First-principles data

TASK gives half-Heusler TiPdSn in F-43m a computed excess of the least direct gap over the band gap in TASK of 0.73 eV.
TASK predicts that orthorhombic MgSiN$_{2}$ has a computed excess of the least direct gap over the band gap in TASK of 0.40 eV.
TASK gives CaYAlO4 in C2/m a computed excess of the least direct gap over the band gap in TASK of 0.68 eV.
TASK gives Rb4PdZnSb2 in C2/m a computed excess of the least direct gap over the band gap in TASK of 0.00 eV.
TASK predicts that Cd$_{2}$B$_{2}$O$_{5}$ in P$\bar{1}$ has a computed excess of the least direct gap over the band gap in TASK of 0.03 eV.
TASK gives Li2ZrF6 in P-31m a computed excess of the least direct gap over the band gap in TASK of 0.07 eV.
TASK gives RbNaBe$_{2}$F$_{6}$ in C2/m a computed excess of the least direct gap over the band gap in TASK of 0.14 eV.
TASK gives ScAlN$_{2}$ in R$\bar{3}$m a computed excess of the least direct gap over the band gap in TASK of 1.90 eV.